- interstitial hydrogen in amorphous indium yttrium oxide (In:Y = 5:1), averaged across sites: HSE06 (relaxed in HSE06) + transition-state theory with r²SCAN prefactors (remark: a learned potential made the glass; not checked against measurements; leaves out hops that are too fast for the theory, which lowers the mean) order of magnitude (log10) of the per-second rate at which the proton moves to another O by its lowest-barrier hop at 400 °C, charge state +1 8.1
- amorphous InZnO_x (In/Zn = 2/1), O atom (neighbours Zn at 1.94 Å (which has 4 O), In at 2.15 Å (6 O), In at 2.19 Å (6 O), In at 2.42 Å (6 O)), sample 1, generated by quenching, no defect introduced, smeared by 1 eV, energy axis anchored to the peak position measured for ZnO: LAK with a full core hole on r²SCAN geometries (remark: not checked against measurements; a learned potential made the glass) O K-edge XAS peak cross-section (1st of 3 peaks) 1.16 Mb, X-ray absorption cross-section σ at the 2nd of 3 O K-edge peaks 0.84 Mb, absolute height of the 3rd of 3 oxygen K-edge absorption peaks 0.34 Mb
- molecularly adsorbed 1,3-cyclohexadiene on Rh (100), 1.16 nm² cell, chd: 1,3-cyclohexadiene: optB88-vdW//rev-vdW-DF2 (remark: not checked against measurements; at best metastable in rev-vdW-DF2; a forced packing, past saturation) integral adsorption energy per adsorbate at 5.2 nm⁻² (negative if bound) -0.28 eV
- a shorted capacitor of polar (Pca21) Hf0.5Zr0.5O2 (001) between Mo(110) electrodes, 8 cation planes thick, ordered alloy, bcc Mo strained to fit the film, abrupt single-domain model, polarization counted from cubic fluorite, with Ta in place of the metal of the electrode's first plane at its top interface: TASK on r²SCAN+rVV10 geometries (remark: not checked against measurements) shift in the average of the top and bottom electron barriers on switching the polarization from down to up -0.01 eV
- the reaction Ru(CH2CHCHCH2)(PhEt)(g) + 8 N2O(g) → Ru(s) + PhEt(g) + 4 CO2(g) + 3 H2(g) + 8 N2(g), PhEt: ethylbenzene: ωB97M-V with measured sublimation enthalpies (remark: this method missed its lab check) ΔH_rxn(298 K) -25.56 eV
- In2O3 in the amorphous state, O atom (bonded to 4 In; 3.26 Å from the defect) at an O vacancy (charge +2; the missing O was bonded to 3 In; nearest metals In at 2.1 Å, In at 2.2 Å, In at 2.5 Å, In at 3.4 Å and In at 3.8 Å): r²SCAN (remark: such values missed their lab check; a learned potential made the glass) ¹⁷O C_Q -2.40 MHz, asymmetry parameter η of the electric field gradient tensor 0.33
- TeO2 in the amorphous state, reaction Te-O + H2O → Te-OH + H-O of one molecule with one Te-O bond, at a single typical bond 2.13 Å long, where the attacked tellurium has 4 Te–O bonds and the leaving oxygen has 2 O–Te bonds 132° apart, ahead of the molecule's arrival: r²SCAN+rVV10 (remark: a learned potential made the glass) net charge on the attacked Te by Bader partitioning 2.35 e, net atomic charge of the leaving O from Bader analysis -1.17 e
- initially clean GaN(10-10) with 9.1 adsorbed HBr molecules per nm², reaction HBr(g) → HBr(surface, split or whole), 0.99 nm² surface cell: r²SCAN+rVV10 (remark: not checked against measurements; a rebuilt layer, which a real surface needn't reach) mean energy change of the reaction on going from zero to this coverage -2.26 eV, ΔE_r averaged over the coverage interval starting at 6.1 nm⁻² and ending at this coverage -0.79 eV
- SiH4 adsorbed on Si-terminated TaSi2(10-12) precovered with 7.9 Br per nm², 1.53 nm² cell: RPBE//rev-vdW-DF2 (remark: the same calculation in rev-vdW-DF2 missed its lab check on clean surfaces; the surface itself rearranges; it may split as it lands; an adsorbed state may be short-lived; the layer has a lower arrangement that the search missed; may include a further rebuilding of the surface; the clean surface was searched harder than the layer; it binds differently on the clean surface) change in adsorption energy relative to the clean surface (positive = weaker binding) 0.30 eV
- gaseous IrCp(CO)(thf), name: carbonyl(cyclopentadienyl)(tetrahydrofuran)iridium: binary-encounter-Bethe (BEB) theory on G0W0 levels//ωB97X-D3(BJ) (remark: not checked against measurements) electron-impact ionisation rate coefficient for Maxwellian electrons at kT = 2 eV 3.1e-15 m³/s, electron-impact ionisation rate coefficient for Maxwellian electrons at kT = 3 eV 1.5e-14 m³/s, electron-impact ionisation rate coefficient for Maxwellian electrons at kT = 5 eV 6.9e-14 m³/s, electron-impact ionisation rate coefficient for Maxwellian electrons at kT = 10 eV 2.9e-13 m³/s
- bare Al(111), surface Al atom (bonded to 9 Al, and to Ni of the adsorbate; 0.1 Å above the adsorbate-free surface's top heavy atom; one of 3 alike) beside the adsorbed product of the step Ni(CO)4 → Ni(CO)3* + CO*, coverage 0.91 per nm²: r²SCAN+rVV10 (remark: the product may have lower forms) shortest Al–Al bond length 2.82 Å, Al-Al bond length (max) 2.89 Å, substrate–adsorbate bond distance d(Al–Ni) 2.64 Å
- amorphous GaZnO_x (Ga/Zn = 2/1), O atom (neighbours Ga at 1.86 Å (which has 4 O), Ga at 1.87 Å (4 O), Ga at 1.88 Å (4 O)), sample 8, generated by quenching, no defect introduced, smeared by 1 eV, energy axis anchored to the peak position measured for ZnO: LAK with a full core hole on r²SCAN geometries (remark: such values missed their lab check; a learned potential made the glass) oxygen K-edge XAS onset (0.25 Mb cross-section threshold) 533.36 eV, O K-edge XAS centroid (528–548 eV) 538.82 eV, photon energy of the 1st of 2 absorption maxima at the oxygen K edge 536.6 eV, O K-edge absorption peak energy (2nd of 2 peaks) 542.4 eV
- amorphous InGaO_x (In/Ga = 3/1), H atom (neighbours In at 1.74 Å (which has 4 O), In at 2.32 Å (5 O); nearest O at 2.40 and 2.62 Å) at an O vacancy holding one H (charge -1; as H on metal; the missing O was bonded to 4 In; nearest metals In at 1.7 Å, In at 2.3 Å, In at 2.4 Å, In at 2.7 Å and In at 3.2 Å): r²SCAN (remark: such values missed their lab check, which had only other elements; a learned potential made the glass; it may ionize in a larger cell; metals trap two of the electrons, and in HSE06 such forms are almost never as stable as charge +1) ²H quadrupolar coupling constant (C_Q) 0.051 MHz, asymmetry parameter η of the electric field gradient tensor 0.38
- bare RuO2(110), ordered monolayer of the thiol C12H26S (R-SH → RS* + H*, R = dodecyl, H* on a surface anion), 2.55 molecules per nm², 1 per cell: BEEF-vdW on rev-vdW-DF2 geometries (remark: not checked against measurements; r2SCAN+rVV10's magnetism here may be an artefact; without spin, though the layer may be magnetic) SAM formation energy per molecule vs the unfunctionalized surface and gas-phase precursor (negative if exothermic) -2.53 eV
- Ga_Si defect near the interface of Si3N4 with the polar faces of Al0.25Ga0.75N, a-Si3N4, 4.0 Å from interface 1 on metal-polar Al0.25Ga0.75N(0001), site with 4 N neighbours: HSE06 (remark: one site in one model; a metastable level; the glass itself may hold the carrier; this method missed its lab check) E_T,vert(0→-1) − E_V(Al0.25Ga0.75N) 1.80 eV, E_rel (q: 0 → -1, after the vertical transition) 0.81 eV, ΔQ between the relaxed geometries of charge states 0 and -1 1.7 amu^½ Å
- adsorbate-free Pt(111), surface Pt atom (bonded to 9 Pt, and to F of the adsorbate; 0.1 Å above the adsorbate-free surface's top heavy atom; one of 2 alike) beside reacted XeF2 (split into Xe (on Pt) and 2 × F (on Pt)), adsorbed at a surface density of 0.94 × 10¹⁴ per cm²: PBEsol ΔSCF on r²SCAN+rVV10 geometries (remark: its lab check passed, but had no case like this; other products may be lower) Pt 4f7/2 binding energy (referenced to the Fermi level, calibrated to one measured line) 71.40 eV, Pt 4f7/2 binding energy shift relative to the substrate peak 0.34 eV
- hydroxylated (0001) surface of wurtzite ZnO with 5.6 bridging OH groups per nm², C atom (in C2H5O; bonded to 3 H and C) of the adsorbed product of the step OH* + EtOH → OEt* + H2O, adsorbed at a surface density of 0.92 × 10¹⁴ per cm²: r²SCAN on r²SCAN+rVV10 geometries (remark: the slab has an unscreened polarization field; the product may have lower forms) Bader effective charge of carbon in the ground state -0.01 e, net Bader charge of the core-ionized carbon atom, core-hole charge included -1.12 e, adsorbate's uptake of Bader electrons in response to core ionisation (overstates the charge transfer) 0.13
- Ruddlesden-Popper Sr5Ti4O13 with 2 Al for Ti and 1 O vacancy in 2 formula units, lowest arrangement found, stress-free, space group C2: r²SCAN+rVV10 (remark: not checked against measurements) Ti-site ECoN 5.9, maximum displacement d_max of Ti from its ideal site 0.09 Å, average Al–ligand bond length 1.855 Å, shortest nearest-neighbour bond length at Al sites 1.770 Å, Al-site ECoN 4.9, maximum displacement d_max of Al from its ideal site 0.26 Å
- the reaction SiH3N(CH3)2* → SiH2N(CH3)2* + H* on Si-terminated CoSi2(111) precovered with 3.4 acac per nm², 1.49 nm² cell, acac: acetylacetonate: harmonic transition-state theory on r²SCAN+rVV10//rev-vdW-DF2 (remark: the same calculation in rev-vdW-DF2 missed its lab check on clean surfaces' barriers; the surface itself rearranges; the layer rearranges into a lower form than its reference; an adsorbed state may be short-lived; it may split as it lands; the layer has a lower arrangement that the search missed; counts from the reactant's rearranged layer; the top may be too high, as its layer is in a higher form than the reactant's; may be too fast, as any rise to the separated fragments isn't counted) log10 of the forward rate constant in s⁻¹ at 200 °C -6.6, log10 of the forward rate constant in s⁻¹ at 300 °C -3.9, log10 of the forward rate constant in s⁻¹ at 400 °C -1.9
- wurtzite Al0.67Sc0.33N(0001) film sandwiched between Ti-terminated TiN(111) electrodes under short-circuit conditions, 8 cation planes thick, ordered alloy with zigzag chains of the rarer cation, rock-salt TiN strained to fit the film, abrupt single-domain model, polarized from bottom to top, with one added H atom in the layer of cation plane 7 from the bottom, one per 55 Å², neutral cell, planes counted from the interface that the polarization points away from: r²SCAN+rVV10 (remark: not checked against measurements; the electrode is strained by up to 5.6%) cation ⟨q_Bader⟩ in cation layer 1 2.14 e, cation ⟨q_Bader⟩ in cation layer 2 2.23 e, cation ⟨q_Bader⟩ in cation layer 3 2.23 e, cation ⟨q_Bader⟩ in cation layer 4 2.23 e, cation ⟨q_Bader⟩ in cation layer 5 2.22 e, cation ⟨q_Bader⟩ in cation layer 6 2.23 e
- interstitial O near the interfaces of HfO2 on an interfacial SiO2 layer on Si(001), 0.9 Å into the amorphous HfO2 from interface 2, the first interface of SiO2 with HfO2, bonded to 1 Hf + 1 O + 1 Si at charge 0, bonded to 1 Hf + 2 Si at charge -2: HSE06 (remark: one site in one model; the defect moves or rebonds away from this site; its depth differs with its charge) net spin moment of the cell at charge -2 0.00 μB, closest-neighbor bond length of the O atom, to Si, charge state -2 1.687 Å, q_IAO(O), charge state -2 -0.88 e
- GeSe2 in the amorphous state, one triplet O2 molecule, at the bottleneck in one periodic cell, closest contact 2.76 Å between O of the gas and Se of the glass, opening centred 2.12 Å from the nearest atom of the undisturbed structure: r²SCAN on r²SCAN+rVV10 geometries (remark: not checked against measurements; a learned potential made the glass; the search can miss sites where the gas takes an electron or reacts; the top is approximate, as no saddle converged) permeation barrier (highest point on the lowest-barrier path through the glass, relative to the free gas) 0.85 eV, migration barrier from the lowest-energy site to the highest saddle point on the most favorable path through the glass 0.86 eV
- baddeleyite-type HfO2, substitutional Ti impurity at the Hf site neighboring a substitutional S impurity at the O site, most stable configuration of each charge state: HSE06 (remark: the supercell may bias an open shell's anisotropy; not checked against measurements) linear strain dependence of the formation energy under in-plane biaxial tension on (001), defect charge -2, Fermi level pinned at the valence band edge -337 meV/%, strain sensitivity of the charged-state formation energy at the VBM, q = -2, uniaxial tensile stress along [100], signed per unit tensile strain -95 meV/%
- SiMe3(NMe2) adsorbed on Ge(111), with one Cl on each top Ge atom, molecular adsorption, coverage 0.80 nm⁻²: r²SCAN+rVV10 net Bader charge of the adsorbate 0.09 e, change in vacuum level on adsorption -0.37 eV